First-principles data

Q: What does PBEsol ΔSCF on r2SCAN+rVV10 geometries give for an N atom (bonded to H and 2 Si, and to Mo of the surface) of intact adsorbed SiMe3(NHSiMe3) on Mo(110) (clean surface) (coverage 0.89 per nm²) (remark: not checked against measurements)?
A: The core-level N 1s binding-energy shift (relative to N bonded to H and 2 Si in gaseous SiMe3(NHSiMe3), after adding the adsorbate-free surface's work function) is 0.05 eV.

Q: What does r2SCAN ΔSCF on r2SCAN+rVV10 geometries give for an N atom (in C12H34N4Zr; bonded to H, 2 C and Zr; donating an H bond to O) of reacted Zr(NEtMe)4 (turned into C12H34N4Zr (with H2 from the slab, on O)) on non-crystalline SiO2 carrying 4.1 OH per nm² of surface (coverage 0.69 per nm²) (remark: not checked against measurements; one small patch, and a learned potential made the glass; the surface is metastable, as it has a lower form; other products may be lower)?
A: The core-level N 1s binding-energy shift (relative to N bonded to 2 C and Zr in gaseous Zr(NEtMe)4) is 2.50 eV, the initial-state part of the N 1s shift (relative to N bonded to 2 C and Zr in gaseous Zr(NEtMe)4) is 2.53 eV and the final-state (screening) part of the N 1s shift (relative to N bonded to 2 C and Zr in gaseous Zr(NEtMe)4) is -0.03 eV.